Computed values

Calculations on an O atom (bonded to 3 Ga; 2.74 Å from the defect) at an O vacancy (charge +2; the missing O was bonded to 3 Ga; nearest metals Ga at 2.0 Å, Ga at 2.1 Å, Ga at 2.7 Å, Ga at 2.7 Å and Zn at 3.2 Å) in a-Ga-Zn-O (cation ratio Ga:Zn = 5:1) with HSE06 on r2SCAN geometries (remark: such values missed their lab check; a learned potential made the glass) yield a ¹⁷O quadrupolar coupling constant C_Q of 4.59 MHz.
With r2SCAN+rVV10, we obtain for a Cl atom (in Cl2Zr; bonded to Zr, and to Ga of the surface) of the adsorbed product of the step O-H* + O-ZrCl3* → (O)2ZrCl2* + HCl (earlier: ZrCl4 binds at O-H and loses Cl as HCl) on a-InGaZnO4 (6.9 OH/nm²) (θ = 0.86 nm⁻²) (remark: one small patch, and a learned potential made the glass; the surface is metastable, as it has a lower form; the product may have lower forms) an internuclear distance of the chlorine-zirconium bond of 2.58 angstrom, a distance from adsorbate Cl to the bonded surface Ga atom of 2.60 angstrom and a height along the surface normal, measured from the adsorbate-free slab's topmost heavy atom of 0.2 angstrom.